First-principles data

At the r²SCAN+rVV10 level, the band of the symmetric Si-H stretch of SiH3 bonded to Si (one mode per cell) at the reacting site after the step Si2H6(g) → Si2H5* + H* (at the two atoms of one dimer (bare Si and bare Si)) on otherwise H-covered Si(001)-2×1 (2.4 nm² cell) (remark: the product may have lower forms) shows a harmonic frequency of 2198 cm-1, an anharmonic vibrational frequency in the Morse approximation of 2121 cm-1 and a harmonic frequency with H replaced by D of 1565 cm-1.
At the PBEsol level, the band of the twist of SiH2 bonded to I and O (mixed with the rock of SiH2 bonded to I and O; one mode per cell) at the reacting site after the step O-H* + SiH2I2 → O-SiH2I* + HI on α-cristobalite SiO2(101) with 4.9 single silanols per nm² (1.6 nm² cell) (remark: such values missed their lab check in r2SCAN+rVV10; the product may have lower forms) shows a harmonic frequency of 690 cm-1.